According to DFT-r2SCAN, YMg11Ag (space group C2/m, monoclinic) has an EFG tensor eigenvalue Vzz for Y of -0.89 ×10²¹ V/m², an EFG asymmetry parameter η at the Y site of 0.82, an EFG tensor eigenvalue Vzz for Ag of -2.06 ×10²¹ V/m² and an EFG asymmetry parameter η at the Ag site of 0.65.

At the DFT-r2SCAN level, Sr2Pd6AlAs (space group R-3m, rhombohedral) shows an EFG tensor eigenvalue Vzz for Sr of -2.84 ×10²¹ V/m², an EFG asymmetry parameter η at the Sr site of 0.00, a magnitude of the Sr quadrupole coupling constant of 20.9 MHz, a max. NQR freq. (Sr) of 3.48 MHz, an EFG tensor eigenvalue Vzz for Al of -5.72 ×10²¹ V/m² and an EFG asymmetry parameter η at the Al site of 0.00.

At the r2SCAN+rVV10 level, C10H18N2O7Zn (space group P-1) shows an EFG tensor eigenvalue Vzz for Zn of -3.49 ×10²¹ V/m², an EFG asymmetry parameter η at the Zn site of 0.39, a magnitude of the Zn quadrupole coupling constant of 10.3 MHz and a max. NQR freq. (Zn) of 3.00 MHz.

At the r2SCAN+rVV10 level, Cs6SnCl8 (space group R-3, rhombohedral) shows an EFG tensor eigenvalue Vzz for Cs of 3.48 ×10²¹ V/m², an EFG asymmetry parameter η at the Cs site of 0.48, a magnitude of the Cs quadrupole coupling constant of 0.289 MHz, a max. NQR freq. (Cs) of 0.060 MHz, an EFG tensor eigenvalue Vzz for Sn of 1.01 ×10²¹ V/m² and an EFG asymmetry parameter η at the Sn site of 0.00.

At the DFT-r2SCAN level, SrMg22Zn6 (space group Fm-3m, cubic) shows an EFG tensor eigenvalue Vzz for Sr of 0.00 ×10²¹ V/m², an EFG tensor eigenvalue Vzz for Zn of -2.33 ×10²¹ V/m², an EFG asymmetry parameter η at the Zn site of 0.00, a magnitude of the Zn quadrupole coupling constant of 6.88 MHz and a max. NQR freq. (Zn) of 2.06 MHz.

At the r2SCAN+rVV10 level, Rb3GaS3 (space group C2/m, monoclinic) shows an EFG tensor eigenvalue Vzz for Ga of 6.33 ×10²¹ V/m², an EFG asymmetry parameter η at the Ga site of 0.61, a magnitude of the Ga quadrupole coupling constant of 26.2 MHz and a max. NQR freq. (Ga) of 13.9 MHz.

At the r2SCAN+rVV10 level, BC20BrF14 (space group P-1) shows an EFG tensor eigenvalue Vzz for B of 3.50 ×10²¹ V/m², an EFG asymmetry parameter η at the B site of 0.55, a magnitude of the B quadrupole coupling constant of 3.44 MHz, a max. NQR freq. (B) of 1.80 MHz, an EFG tensor eigenvalue Vzz for Br of 40.6 ×10²¹ V/m² and an EFG asymmetry parameter η at the Br site of 0.70.

According to r2SCAN+rVV10, C3H5ClN2O (space group P21/c, monoclinic) has an EFG tensor eigenvalue Vzz for O of 25.9 ×10²¹ V/m², an EFG asymmetry parameter η at the O site of 0.70, a magnitude of the O quadrupole coupling constant of 16.1 MHz, a max. NQR freq. (O) of 4.46 MHz, an EFG tensor eigenvalue Vzz for Cl of 5.13 ×10²¹ V/m² and an EFG asymmetry parameter η at the Cl site of 0.31.